| Crystal | Space group | Theory | Offset of the lowest direct bandgap above the fundamental bandgap (HSE06 hybrid functional with spin–orbit interaction) [eV] | SOC-induced band gap narrowing (HSE06) [eV] |
|---|---|---|---|---|
| monoclinic MgB2O4 | C2/c, monoclinic | HSE06 with spin-orbit coupling | 0.25 | 0.00 |
| In2GeTe4 | I-4 | HSE06 with spin-orbit coupling | 0.52 | 0.06 |
| monoclinic ZrK2Ge2O7 | C2/c, monoclinic | HSE06 with spin-orbit coupling | 0.03 | 0.00 |
| monoclinic ordered GeTe0.5S0.5 | P21/m, monoclinic | HSE06 with spin-orbit coupling | 0.22 | 0.04 |
| trigonal AgKGeF6 | P312, trigonal | HSE06 with spin-orbit coupling | 0.03 | 0.12 |
| monoclinic ordered SnTe0.5S0.5 | P21/m, monoclinic | HSE06 with spin-orbit coupling | 0.14 | 0.04 |
| NaCdSbS3 | C2/c | HSE06 with spin-orbit coupling | 0.08 | 0.00 |